DFT results

crystal & space group & case & theory & result \\
\hline
CoSbSe & Pmn21 & 121Sb Mössbauer spectrum & DFT-r2SCAN & Sb IS vs. InSb -0.59 mm/s; e²qQ for Sb -15.77 mm/s; principal component of the electric field gradient at the antimony site 36.0 ×10²¹ V/m²; quadrupole asymmetry parameter for antimony 0.18 \\
Ba3 O9 Sb2 Sn1 & P-3m1 & antimony-121 Mössbauer spectra & DFT-r2SCAN & Sb IS vs. InSb -1.92 mm/s; e²qQ for Sb 0.18 mm/s \\
Pb4AlSb3O13 & R3m & 121Sb Mössbauer spectrum & DFT-r2SCAN & Sb IS vs. InSb 8.25 mm/s; e²qQ for Sb 5.94 mm/s; principal component of the electric field gradient at the antimony site -13.6 ×10²¹ V/m²; quadrupole asymmetry parameter for antimony 0.04 \\
Sb1 Sn3 Zr5 & P63/mcm & antimony-121 Mössbauer spectra & DFT-r2SCAN & Sb IS vs. InSb 0.98 mm/s; e²qQ for Sb -10.69 mm/s; principal component of the electric field gradient at the antimony site 24.4 ×10²¹ V/m²; quadrupole asymmetry parameter for antimony 0.00 \\